Computed values

radium lead molybdenum oxide (Ra2PbMoO6) (#87) by r²SCAN -> theoretical density 8.51 g cm⁻³, energy above the convex hull of competing phases 62 meV per atom, cohesive energy per atom 5.22 eV/atom
manganese niobium oxide (MnNbO4) (#7) by r2SCAN+U -> theoretical density 5.15 g cm⁻³; vs measured: MnNbO4 (rutile, P42/mnm): density 5.02 g/cm³ (293 K, pycnometry)
tungsten oxide (WO2) (#4) by r²SCAN -> theoretical density 11.00 g cm⁻³, energy above the convex hull of competing phases 5 meV per atom, cohesive energy per atom 6.65 eV/atom; vs measured: WO2 (P21/c): density 11 g/cm³; WO2 (monoclinic, P21/c): cohesive energy 6.6854 eV per atom (0 K)
Ta5Ir2B12 (Immm), no spin by GGA-PBE -> theoretical density 13.13 g cm⁻³, cohesive energy per atom 7.41 eV/atom, density of states at the Fermi level 0.26 per eV per atom